Calculated properties

With MACE-MPA-0 (machine-learned potential), we obtain for the V_{Ta}⁰ defect in tetragonal Ir2MgTa (space group P4/mmm) (32-atom cell, from the pure elements) a formation energy E_f of 2.56 eV.